First-principles data

Compound; Symmetry; System; Functional; Remark; Oxygen-17 quadrupole coupling constant (QCC) [MHz]; net spin within the atom's Voronoi cell [electrons]
theta-Al2O3; -; F–N defect pair (F_O–N_O), charge +1, spin 1/2, on the O site with 3 Al at a mean 1.83 Å and the O site with 3 Al at a mean 1.79 Å, about C1 symmetry, nucleus: O with 3 Al at 1.76 to 1.89 Å, 2.72 Å from the atom with the most spin; r²SCAN on HSE06 geometries; -; 3.14; 0.016
monoclinic ZrO2; P21/c; Mg on Zr's site next to a vacancy of O, charge +1, spin 1/2, on the O site with 3 Zr at a mean 2.09 Å, about C1 symmetry, nucleus: O with 1 Mg at 2.19 Å and 2 Zr at 2.21 to 2.31 Å, with the most spin; r²SCAN on HSE06 geometries; this charge is never the stable one; -13.0; 0.768